Simulation summary

compound & space group & system & functional & mean change in bond length on relaxing from the ideal cut [%] & largest distance between nuclei across the wire [Å] \\
\hline
NiAl (nickel monoaluminide) & Pm$\bar{3}$m, no. 221 & free-standing [110] NW (diameter 1.94 nm), 102 atoms per unit cell, composition Al$_{51}$Ni$_{51}$ & r2SCAN & -0.7 & 18.7 \\